compound	symmetry	case	method	ΔEf [eV]
Si2CGe	P3m1	neutral carbon vacancy, (0001) biaxial strain ε = +2% (indexed on the ordered crystal's axes), 36 atoms per cell, elemental reference states	PET-MAD-S 1.6 (machine-learned potential)	-0.07